Calculated properties

| compound | symmetry | case | theory | remark | isotropic ¹⁷⁷Hf hyperfine coupling a [MHz] | axial ¹⁷⁷Hf hyperfine coupling b (A∥ = a + 2b) [MHz] |
|---|---|---|---|---|---|---|
| HfO2 (hafnium oxide) | Pca21, orthorhombic | F-F pair (F_O–F_O), charge -1, spin 1/2, on the O site with 3 Hf at a mean 2.10 Å and the O site with 4 Hf at a mean 2.18 Å, about C1 symmetry, nucleus: Hf with 6 O at 2.13 to 2.23 Å and 1 F at 2.30 Å, 3.31 Å from the atom with the most spin | r²SCAN on HSE06 geometries | hardly checked against measurements for such a metal; this charge is never the stable one; the electron may be partly the host's own; the orbital term is left out, and may be large; the isotropic part lacks core polarization | -35.1 | 2.09 |